Simulation summary

Formula & Symmetry & System & Functional & Remark & Result \\
\hline
C2 adsorbed on Ru(0001) precovered with 3.9 CN per nm² & - & 1.02 nm² cell & RPBE//rev-vdW-DF2 & the same calculation in rev-vdW-DF2 missed its lab check on clean surfaces & formation energy (against CH4(g) and H2(g)) 4.38 eV; change in adsorption energy from the clean surface (positive if weaker) 0.78 eV \\
monoclinic La$_5$B$_2$N$_6$ & C2/m & structure optimized with r2SCAN, axes chosen so that a > c > b & HSE06 + Boltzmann transport with a constant mean free path & the same calculation in r2SCAN missed its lab check; so anisotropic that a polycrystal's value can lie far from the mean & ordinary weak-field Hall coefficient at 295 K (negative if electron-like) (averaged over directions) -25.5 ×10⁻¹⁰ m³/C \\